{"compound": "PbCd₃Se₄", "space_group": "#121", "method": "SevenNet-0+D3(BJ) (machine-learned potential)", "G_Hill [GPa]": 6.56, "aggregate Young's modulus Y (VRH) [GPa]": 18.55, "elastic stiffness coefficient c11 [GPa]": 42.85, "elastic stiffness coefficient c12 [GPa]": 32.15, "elastic stiffness coefficient c13 [GPa]": 32.99, "elastic stiffness coefficient c33 [GPa]": 41.32}
{"compound": "TaRu₃Al₂", "space_group": "#65", "method": "PET-OMat-S (machine-learned potential)", "G_Hill [GPa]": 116.1, "aggregate Young's modulus Y (VRH) [GPa]": 296.0, "ν (Hill average)": 0.275, "v_L (polycrystal) [km/s]": 6.014, "polycrystalline shear wave velocity [km/s]": 3.350, "Debye temperature (elastic) [K]": 456.5}
{"compound": "MgCd₂Hg₂Se₅", "space_group": "#119", "method": "MACE-MPA-0 (machine-learned potential)", "G_Hill [GPa]": 13.57, "aggregate Young's modulus Y (VRH) [GPa]": 36.50, "elastic stiffness coefficient c11 [GPa]": 62.10, "elastic stiffness coefficient c12 [GPa]": 21.35, "elastic stiffness coefficient c13 [GPa]": 34.22, "elastic stiffness coefficient c33 [GPa]": 48.01}
{"compound": "Ni₈LiCu₃", "space_group": "#164", "method": "PET-OMat-S (machine-learned potential)", "G_Hill [GPa]": 76.06, "aggregate Young's modulus Y (VRH) [GPa]": 198.1, "elastic stiffness coefficient c11 [GPa]": 305.4, "elastic stiffness coefficient c12 [GPa]": 112.0, "elastic stiffness coefficient c13 [GPa]": 90.53, "elastic stiffness coefficient c33 [GPa]": 304.2}
{"compound": "Nb₂VMo", "space_group": "#216", "method": "PET-OMAD-S (machine-learned potential)", "G_Hill [GPa]": 32.46, "aggregate Young's modulus Y (VRH) [GPa]": 91.70, "elastic stiffness coefficient c11 [GPa]": 252.1, "elastic stiffness coefficient c12 [GPa]": 136.4, "elastic stiffness coefficient c44 [GPa]": 21.59, "ν (Hill average)": 0.413}
{"compound": "Pt₂Cu₃", "space_group": "#166", "method": "MEAM (force field)", "G_Hill [GPa]": 52.87, "aggregate Young's modulus Y (VRH) [GPa]": 145.0, "elastic stiffness coefficient c11 [GPa]": 314.2, "elastic stiffness coefficient c12 [GPa]": 170.2, "elastic stiffness coefficient c13 [GPa]": 137.5, "elastic stiffness coefficient c33 [GPa]": 214.4}
{"compound": "Nb₂Co₅Rh", "space_group": "#139", "method": "PET-OMat-S (machine-learned potential)", "G_Hill [GPa]": 117.5, "aggregate Young's modulus Y (VRH) [GPa]": 296.6, "maximum phonon frequency at Γ (simulation cell) [cm-1]": 267.9, "enthalpy of mixing ΔH_mix from the Pm3̄m end members NbRh₃ and NbCo₃ [meV per atom]": 18.96, "ν (Hill average)": 0.262, "v_L (polycrystal) [km/s]": 6.169}
{"compound": "Lu₂Rh₂Sb", "space_group": "#71", "method": "PET-OMat-S (machine-learned potential)", "G_Hill [GPa]": 38.47, "aggregate Young's modulus Y (VRH) [GPa]": 103.7, "ν (Hill average)": 0.348, "v_L (polycrystal) [km/s]": 3.873, "polycrystalline shear wave velocity [km/s]": 1.869, "Debye temperature (elastic) [K]": 228.8}
{"compound": "V₂CdCl₆", "space_group": "#12", "method": "r2SCAN+D3(BJ)", "remark": "not the ground state", "G_Hill [GPa]": 12.98, "aggregate Young's modulus Y (VRH) [GPa]": 33.18, "maximum site-projected spin moment [μ_B]": 2.622, "ν (Hill average)": 0.278}
{"compound": "BaVAsO₆", "space_group": "#149", "method": "PET-OMAD-S (machine-learned potential)", "G_Hill [GPa]": 39.05, "aggregate Young's modulus Y (VRH) [GPa]": 103.7, "elastic stiffness coefficient c11 [GPa]": 212.9, "elastic stiffness coefficient c12 [GPa]": 106.5, "elastic stiffness coefficient c13 [GPa]": 53.48, "elastic stiffness coefficient c33 [GPa]": 115.0}
{"compound": "In₃BiO₇", "space_group": "#63", "method": "SevenNet-0 (machine-learned potential)", "G_Hill [GPa]": 46.68, "aggregate Young's modulus Y (VRH) [GPa]": 127.0, "maximum phonon frequency at Γ (simulation cell) [cm-1]": 700.9, "ν (Hill average)": 0.360, "v_L (polycrystal) [km/s]": 5.346, "polycrystalline shear wave velocity [km/s]": 2.497}
{"compound": "YSc₃O₈", "space_group": "#8", "method": "GGA-PBEsol", "G_Hill [GPa]": 80.15, "aggregate Young's modulus Y (VRH) [GPa]": 209.1, "ν (Hill average)": 0.304, "v_L (polycrystal) [km/s]": 8.014, "polycrystalline shear wave velocity [km/s]": 4.249}
{"compound": "TiHfV₂N₄", "space_group": "#156", "method": "PET-OMat-S (machine-learned potential)", "G_Hill [GPa]": 80.20, "aggregate Young's modulus Y (VRH) [GPa]": 214.7, "elastic stiffness coefficient c11 [GPa]": 325.7, "elastic stiffness coefficient c12 [GPa]": 238.1, "elastic stiffness coefficient c13 [GPa]": 104.6, "elastic stiffness coefficient c33 [GPa]": 448.8}
{"compound": "TiPtAl₂", "space_group": "#123", "method": "PET-OMAD-S (machine-learned potential)", "G_Hill [GPa]": 62.67, "aggregate Young's modulus Y (VRH) [GPa]": 164.3, "elastic stiffness coefficient c11 [GPa]": 203.5, "elastic stiffness coefficient c12 [GPa]": 122.2, "elastic stiffness coefficient c13 [GPa]": 113.5, "elastic stiffness coefficient c33 [GPa]": 200.4}
{"compound": "BaAgGe₃", "space_group": "#107", "method": "PET-OMAD-S (machine-learned potential)", "G_Hill [GPa]": 26.48, "aggregate Young's modulus Y (VRH) [GPa]": 69.29, "elastic stiffness coefficient c11 [GPa]": 88.11, "elastic stiffness coefficient c12 [GPa]": 52.01, "elastic stiffness coefficient c13 [GPa]": 43.61, "elastic stiffness coefficient c33 [GPa]": 87.81}
{"compound": "W2CuCS2", "space_group": "P3m1", "method": "PET-OMAD-S (machine-learned potential)", "remark": "doubtful: the cell is unstable against strain in DFT", "G_Hill [GPa]": 32.32, "aggregate Young's modulus Y (VRH) [GPa]": 91.16, "elastic stiffness coefficient c11 [GPa]": 196.2, "elastic stiffness coefficient c12 [GPa]": 172.3, "elastic stiffness coefficient c13 [GPa]": 126.8, "elastic stiffness coefficient c33 [GPa]": 287.9}
{"compound": "Mg₃ZnS₂Te₂", "space_group": "#25", "method": "GGA-PBEsol", "G_Hill [GPa]": 15.52, "aggregate Young's modulus Y (VRH) [GPa]": 42.08, "ν (Hill average)": 0.356, "v_L (polycrystal) [km/s]": 4.386, "polycrystalline shear wave velocity [km/s]": 2.075}
{"compound": "CaNbNO₂", "space_group": "#99", "method": "GGA-PBEsol", "G_Hill [GPa]": 46.67, "aggregate Young's modulus Y (VRH) [GPa]": 121.4, "elastic stiffness coefficient c11 [GPa]": 255.7, "elastic stiffness coefficient c12 [GPa]": 63.97, "elastic stiffness coefficient c13 [GPa]": 87.13}
{"compound": "HfZrZnGa", "space_group": "#119", "method": "PET-OMAD-S (machine-learned potential)", "G_Hill [GPa]": 48.19, "aggregate Young's modulus Y (VRH) [GPa]": 126.4, "elastic stiffness coefficient c11 [GPa]": 167.1, "elastic stiffness coefficient c12 [GPa]": 64.26, "elastic stiffness coefficient c13 [GPa]": 96.90, "elastic stiffness coefficient c33 [GPa]": 156.2}
{"compound": "Zr₂MoSi₆", "space_group": "#21", "method": "PET-OMat-S (machine-learned potential)", "G_Hill [GPa]": 100.6, "aggregate Young's modulus Y (VRH) [GPa]": 243.6, "ν (Hill average)": 0.211, "v_L (polycrystal) [km/s]": 7.188, "polycrystalline shear wave velocity [km/s]": 4.351, "Debye temperature (elastic) [K]": 574.0}
{"compound": "Hg₃ZnSe₃Te", "space_group": "#6", "method": "Stillinger-Weber (force field)", "G_Hill [GPa]": 20.27, "aggregate Young's modulus Y (VRH) [GPa]": 53.96, "ν (Hill average)": 0.331, "v_L (polycrystal) [km/s]": 3.249, "polycrystalline shear wave velocity [km/s]": 1.632, "Debye temperature (elastic) [K]": 179.2}
{"compound": "KNaLiAlH₆", "space_group": "#216", "method": "SevenNet-l3i5 (machine-learned potential)", "G_Hill [GPa]": 18.16, "aggregate Young's modulus Y (VRH) [GPa]": 46.90, "maximum phonon frequency at Γ (simulation cell) [cm-1]": 1594, "ν (Hill average)": 0.291, "v_L (polycrystal) [km/s]": 6.345, "polycrystalline shear wave velocity [km/s]": 3.444}
{"compound": "CdSiCl₆", "space_group": "#148", "method": "GGA-PBEsol", "G_Hill [GPa]": 17.49, "aggregate Young's modulus Y (VRH) [GPa]": 44.28, "elastic stiffness coefficient c11 [GPa]": 49.02, "elastic stiffness coefficient c12 [GPa]": 14.49, "elastic stiffness coefficient c13 [GPa]": 23.26}
{"compound": "Cs₃SO₄F", "space_group": "#215", "method": "GGA-PBEsol", "G_Hill [GPa]": 11.67, "aggregate Young's modulus Y (VRH) [GPa]": 30.50, "elastic stiffness coefficient c11 [GPa]": 41.51, "elastic stiffness coefficient c12 [GPa]": 18.69, "elastic stiffness coefficient c44 [GPa]": 11.85}